DFT results

Calculations on a Pd_Hf center in cubic Hf3N4 (sublattice concentration 1/12) with SevenNet-l3i5 (machine-learned potential) yield a substitution energy E_sub of 6.58 eV. Calculations on a Sn_Ti center in a sheet of TaZrTiSe6 (sublattice concentration 1/4) with r²SCAN yield a substitution energy E_sub of 2.85 eV. Calculations on Sn substituting for Ga in In3GaBi4 (P-43m) (1 in 4) with HSE06 yield a substitution energy E_sub of 0.02 eV. Calculations on a Se_P center in NiAs-type AlP (sublattice concentration 1/18) with r2SCAN+D3(BJ) (remark: doubtful: it includes the strain energy of another functional's geometry) yield a substitution energy E_sub of -0.81 eV.